Calculated properties

Crystal; Space group; Functional; Remark; Result
GaMn2AgSe4; I-42m; r²SCAN; not the ground state; magnetic moment 1.2 Bohr magnetons per atom
MgInZr8Ag2; I4/mmm; GGA-PBEsol; doubtful: it relaxed to a cell whose proportions differ from the given one's by over 8%; "elastic stiffness constant C33 104.7 GPa; elastic stiffness constant C44 53.91 GPa; ν_VRH 0.359; longitudinal sound speed in the polycrystalline material 4.203 km s⁻¹; v_t (polycrystal) 1.970 km s⁻¹; Debye temperature from elastic constants 239.1 K"
Ge3Sc2SeTe5; R3m; HSE06; -; theoretical energy gap 0.0 eV
Zr2AlB6; R-3m; r²SCAN; -; formation enthalpy -0.7 eV/atom